Calculated properties

crystal	system	theory	remark	share of the conduction band minimum on layer 2 from the bottom [%]	share of the conduction band minimum on layer 3 from the bottom [%]
3L MoSe2/WSe2/MoSe2 (AbA BcB AbA, bottom → top)	anion positions in capital letters, lowest plane first, strained to remove the lattice mismatch	rev-vdW-DF2 with spin-orbit coupling	not checked against measurements	31	35